When Cl substituting for O (next to 1 Zr) in Pb2ZrTiO6 (P4mm) (16.7% Cl) is calculated with DFT-PBE, the mean distance between the dopant and the closest atom is 2.485 Å and the relative variation of the volume per atom is 42.04 %.

When a Ga-on-C substitution (site 4 of 4) in trigonal C2Si (P3m1, no. 156) (25% Ga) is calculated with DFT-r2SCAN, the mean distance between the dopant and the closest atom is 2.098 Å and the relative variation of the volume per atom is 23.74 %.

We ran DFT-PBEsol on a Si-on-B substitution (site 2 of 2) in rhombohedral Al2B2GaN5 (R3m, no. 160) (25% Si) and found that its mean distance between the dopant and the closest atom is 1.758 Å and its relative variation of the volume per atom is 11.51 %.

We ran DFT-r2SCAN on a Cl-on-O substitution in tetragonal scheelite bismuth vanadate (I4_1/a, no. 88) (12.5% Cl) (remark: doubtful) and found that its mean distance between the dopant and the closest atom is 2.391 Å and its relative variation of the volume per atom is 16.72 %.

When an O-on-F substitution in trigonal cesium hexafluorotitanate (P-3m1, no. 164) (8.33% O) is calculated with DFT-PBEsol, the mean distance between the dopant and the closest atom is 1.906 Å and the relative variation of the volume per atom is 0.713 %.

We ran DFT-r2SCAN on an Al-on-C substitution in orthorhombic CCsNS (Pnma, no. 62) (1 in 8) and found that its mean distance between the dopant and the closest atom is 1.791 Å and its relative variation of the volume per atom is 2.630 %.